DFT results

Calculations on cubic rocksalt (B1) ZnO doped with scandium on 4.17% of the cation sites, charge-balanced by vacancies on 2.08% of the cation sites (stress-free, one quasi-random Zn45Sc2O48 cell) with HSE06 on r²SCAN+rVV10 geometries (remark: not checked against measurements) yield a valence band top measured from that of the wurtzite phase, using anion alignment of -0.05 eV and a CBO with respect to the wurtzite phase (anion-aligned, positive if higher than in wurtzite) of 0.30 eV.